{"compound": "Fe5Si", "space_group": "#12", "system": "magnetic ordering: ferromagnetic", "method": "DFT-LDA", "density of states within about 0.2 eV of the Fermi level [states/eV per atom]": 0.877, "spin polarisation near the Fermi level [%]": 22.02, "largest spin moment on one atom [μB]": 2.143}
{"compound": "LaPRhSi", "space_group": "#129", "method": "DFT (PBEsol)", "density of states within about 0.2 eV of the Fermi level [states/eV per atom]": 0.414, "shear modulus (Hill average) [GPa]": 58.76, "Young's modulus (Hill average) [GPa]": 149.6, "elastic constant C11 [GPa]": 195.2, "elastic constant C12 [GPa]": 98.38, "elastic constant C13 [GPa]": 55.84}
{"compound": "MnGa2Al6", "space_group": "P-62m", "system": "-2% uniaxial strain along [0001]", "method": "r2SCAN+rVV10", "density of states within about 0.2 eV of the Fermi level [states/eV per atom]": 0.271, "energy relative to the unstrained cell [meV/atom]": 2.457, "uniaxial stress, positive in tension [GPa]": -2.599}
{"compound": "Ca2Pd3AgGa4", "space_group": "P-4m2", "system": "+1% biaxial strain in the (001) plane", "method": "LAK", "density of states within about 0.2 eV of the Fermi level [states/eV per atom]": 0.536}
{"compound": "Ga3PAs2", "space_group": "P-3m1", "method": "PBEsol+D3", "density of states within about 0.2 eV of the Fermi level [states/eV per atom]": 0.450}
{"compound": "Ni3Au", "space_group": "P63/mmc", "method": "AM05", "density of states within about 0.2 eV of the Fermi level [states/eV per atom]": 1.861, "spin polarisation near the Fermi level [%]": -76.95, "largest spin moment on one atom [μB]": 0.492}
{"compound": "CaFePtSi2", "space_group": "#119", "method": "r2SCAN meta-GGA", "density of states within about 0.2 eV of the Fermi level [states/eV per atom]": 0.366}
{"compound": "IrPdGe", "space_group": "P4/nmm", "system": "+1% biaxial strain in the (100) plane", "method": "DFT-LDA", "density of states within about 0.2 eV of the Fermi level [states/eV per atom]": 0.658}
{"compound": "Ti4CrMoCo2", "space_group": "P4/mmm", "method": "r2SCAN meta-GGA", "density of states within about 0.2 eV of the Fermi level [states/eV per atom]": 0.753, "spin polarisation near the Fermi level [%]": -20.92, "shear modulus (Hill average) [GPa]": 72.17, "Young's modulus (Hill average) [GPa]": 185.0, "elastic constant C11 [GPa]": 232.7, "elastic constant C12 [GPa]": 106.9}
{"compound": "CoCuSe2", "space_group": "#115", "system": "lattice fixed to that of MnCoSe2", "method": "r2SCAN+rVV10", "remark": "doubtful: it relaxed to a cell whose proportions differ from the given one's by over 8%", "density of states within about 0.2 eV of the Fermi level [states/eV per atom]": 0.670, "mean Fermi velocity [10⁵ m/s]": 2.543, "spin polarisation near the Fermi level [%]": -11.12, "shear modulus (Hill average) [GPa]": 9.53, "Young's modulus (Hill average) [GPa]": 23.20, "elastic constant C11 [GPa]": 60.86}
{"compound": "Cr5Mn", "space_group": "#65", "method": "DFT (PBEsol)", "density of states within about 0.2 eV of the Fermi level [states/eV per atom]": 0.992}
{"compound": "CoGeO3", "space_group": "#155", "method": "DFT (PBEsol)", "density of states within about 0.2 eV of the Fermi level [states/eV per atom]": 0.623, "spin polarisation near the Fermi level [%]": -98.47, "shear modulus (Hill average) [GPa]": 87.59, "Young's modulus (Hill average) [GPa]": 231.2, "elastic constant C11 [GPa]": 337.6, "elastic constant C12 [GPa]": 179.0}
{"compound": "Ag2MgY", "space_group": "#194", "method": "r2SCAN meta-GGA", "density of states within about 0.2 eV of the Fermi level [states/eV per atom]": 0.690}
{"compound": "Mg3Te4Y", "space_group": "#65", "method": "SCAN", "density of states within about 0.2 eV of the Fermi level [states/eV per atom]": 0.359}
{"compound": "Ge2PdZr", "space_group": "#129", "method": "r2SCAN meta-GGA", "density of states within about 0.2 eV of the Fermi level [states/eV per atom]": 0.550}
{"compound": "Bi2AsTe", "space_group": "R-3m", "method": "HSE06 hybrid DFT", "remark": "doubtful", "density of states within about 0.2 eV of the Fermi level [states/eV per atom]": 0.567, "mean Fermi velocity [10⁵ m/s]": 10.14}
{"compound": "CoPd4In", "space_group": "Cmmm", "system": "on the lattice of AuPd4In", "method": "r2SCAN meta-GGA", "density of states within about 0.2 eV of the Fermi level [states/eV per atom]": 0.385, "spin polarisation near the Fermi level [%]": -13.57, "shear modulus (Hill average) [GPa]": 37.04, "Young's modulus (Hill average) [GPa]": 100.4, "largest spin moment on one atom [μB]": 2.280, "Poisson's ratio (Hill average)": 0.356}
{"compound": "Cu5Ir", "space_group": "#155", "system": "biaxial ε_∥ = -0.75%, (10-10) plane", "method": "DFT (PBEsol)", "density of states within about 0.2 eV of the Fermi level [states/eV per atom]": 0.477, "energy relative to the unstrained cell [meV/atom]": 1.124, "mean in-plane stress, positive in tension [GPa]": -2.047}
{"compound": "Cl6Rb2ScTl", "space_group": "#123", "system": "lattice fixed to that of Cs2TlScCl6", "method": "rev-vdW-DF2", "density of states within about 0.2 eV of the Fermi level [states/eV per atom]": 0.173}
{"compound": "Sr2Cu3O5", "space_group": "Cmmm", "method": "SOGGA", "density of states within about 0.2 eV of the Fermi level [states/eV per atom]": 0.320}
{"compound": "FeMn3Ni3", "space_group": "#160", "system": "-0.8% [0001] uniaxial strain", "method": "v2-sregTM", "density of states within about 0.2 eV of the Fermi level [states/eV per atom]": 1.494}
{"compound": "ordered Mg0.5Cd0.5CoNiIn", "space_group": "#115", "system": "under an applied pressure of 6 GPa", "method": "DFT (PBEsol)", "density of states within about 0.2 eV of the Fermi level [states/eV per atom]": 0.642, "spin polarisation near the Fermi level [%]": 8.36, "largest spin moment on one atom [μB]": 0.311}
{"compound": "LaMg2Si2", "space_group": "#164", "method": "HSE06 hybrid DFT", "density of states within about 0.2 eV of the Fermi level [states/eV per atom]": 0.449}
{"compound": "Mo2FeB2", "space_group": "P4/mbm", "method": "r2SCAN meta-GGA", "density of states within about 0.2 eV of the Fermi level [states/eV per atom]": 0.471, "spin polarisation near the Fermi level [%]": 7.31, "largest spin moment on one atom [μB]": 2.227}